Simulation summary

Compound, Space group, Functional, Result
AgGaTeS, Cc, r²SCAN+rVV10, 4d orbital population per Ag atom (occupied states) 9.9; band center ε_4d − E_VBM of occupied Ag states -3.57 eV; 4s orbital population per Ga atom (occupied states) 1.1; band center ε_4s − E_VBM of occupied Ga states -7.67 eV; 4p orbital population per Ga atom (occupied states) 1.8; 5s orbital population per Te atom (occupied states) 1.7
Ru3Al2Sn, P4/mmm, r²SCAN, 5p orbital population per Sn atom (occupied states) 2.4; centre of gravity of the occupied Sn 5p states with respect to the Fermi energy -4.54 eV
La3Y2Rh2, C2/m, r²SCAN, 4d orbital population per Rh atom (occupied states) 8.3; centre of gravity of the occupied Rh 4d states with respect to the Fermi energy -2.68 eV
La2Cu4InGe3, P-4m2, r²SCAN, 5s orbital population per In atom (occupied states) 1.2; centre of gravity of the occupied In 5s states with respect to the Fermi energy -5.82 eV; 5p orbital population per In atom (occupied states) 2.2; centre of gravity of the occupied In 5p states with respect to the Fermi energy -3.22 eV; 4s orbital population per Ge atom (occupied states) 1.4; centre of gravity of the occupied Ge 4s states with respect to the Fermi energy -8.67 eV
Y3Ir9Sn3Si2, P-62m, r²SCAN, 5p orbital population per Sn atom (occupied states) 2.7; centre of gravity of the occupied Sn 5p states with respect to the Fermi energy -4.26 eV; 3p orbital population per Si atom (occupied states) 2.7; centre of gravity of the occupied Si 3p states with respect to the Fermi energy -4.98 eV
Pd3Bi2As, Cmc2_1, r²SCAN, 4s orbital population per As atom (occupied states) 1.7; centre of gravity of the occupied As 4s states with respect to the Fermi energy -11.59 eV; 4p orbital population per As atom (occupied states) 3.5; centre of gravity of the occupied As 4p states with respect to the Fermi energy -4.24 eV
Co2RuAl3, P4/mmm, r²SCAN, 3d orbital population per Co atom (occupied states) 8.1; centre of gravity of the occupied Co 3d states with respect to the Fermi energy -1.76 eV; 4d orbital population per Ru atom (occupied states) 7.7; centre of gravity of the occupied Ru 4d states with respect to the Fermi energy -2.26 eV; 3p orbital population per Al atom (occupied states) 2.2; centre of gravity of the occupied Al 3p states with respect to the Fermi energy -4.05 eV
Nb5VSb2, P-4m2, r²SCAN, 5p orbital population per Sb atom (occupied states) 3.4; centre of gravity of the occupied Sb 5p states with respect to the Fermi energy -4.23 eV
CdBeTe2, Cm, r²SCAN+rVV10, 4d orbital population per Cd atom (occupied states) 10; band center ε_4d − E_VBM of occupied Cd states -8.60 eV; 5s orbital population per Te atom (occupied states) 1.6; band center ε_5s − E_VBM of occupied Te states -11.22 eV; 5p orbital population per Te atom (occupied states) 4.6; band center ε_5p − E_VBM of occupied Te states -2.57 eV
C16H14N2OS, P2_1, r²SCAN+rVV10, 2p orbital population per C atom (occupied states) 2.8; band center ε_2p − E_VBM of occupied C states -5.32 eV; 1s orbital population per H atom (occupied states) 0.7; band center ε_1s − E_VBM of occupied H states -5.62 eV; 2p orbital population per O atom (occupied states) 4.6; band center ε_2p − E_VBM of occupied O states -3.96 eV
Cs3TlNp2Se6, C2/m, r²SCAN+rVV10, 5f orbital population per Np atom (occupied states) 3.9; band center ε_5f − E_VBM of occupied Np states -1.21 eV; 4p orbital population per Se atom (occupied states) 4.7; band center ε_4p − E_VBM of occupied Se states -2.01 eV
Bi4TaO8Cl, P4/mmm, r²SCAN, 2p orbital population per O atom (occupied states) 5.0; band center ε_2p − E_VBM of occupied O states -2.74 eV; 3p orbital population per Cl atom (occupied states) 5.6; band center ε_3p − E_VBM of occupied Cl states -2.67 eV
La4Ti9Si4O30, C2/m, r²SCAN+U, 3p orbital population per Si atom (occupied states) 0.9; centre of gravity of the occupied Si 3p states with respect to the Fermi energy -7.50 eV; 2p orbital population per O atom (occupied states) 5.0; centre of gravity of the occupied O 2p states with respect to the Fermi energy -5.48 eV
Cu2ScCrO4, P-3m1, r²SCAN+U, 3d orbital population per Cu atom (occupied states) 9.6; band center ε_3d − E_VBM of occupied Cu states -1.43 eV; 3d orbital population per Sc atom (occupied states) 1.2; band center ε_3d − E_VBM of occupied Sc states -4.59 eV; 3d orbital population per Cr atom (occupied states) 4.1; band center ε_3d − E_VBM of occupied Cr states -2.91 eV
ZrIrIn, Pnma, r²SCAN, 5p orbital population per In atom (occupied states) 2.3; centre of gravity of the occupied In 5p states with respect to the Fermi energy -3.43 eV
KBCF6, P2_1/c, r²SCAN, 2p orbital population per F atom (occupied states) 5.5; band center ε_2p − E_VBM of occupied F states -3.63 eV